HSE06 on r2SCAN geometries predicts that a Ga atom (bonded to 5 O; to 4 O without the defect; 3.96 Å from the defect) at an O vacancy (charge +2; the missing O was bonded to 3 In; nearest metals In at 2.2 Å, In at 2.3 Å, In at 2.4 Å, Zn at 2.8 Å and Ga at 3.4 Å) in amorphous InGaZnO4 generated with a cooling rate of 3 K/ps (remark: such values missed their lab check; a learned potential made the glass; includes a lasting rearrangement of the glass) has a quadrupole coupling C_Q of ⁷¹Ga of -10.4 MHz.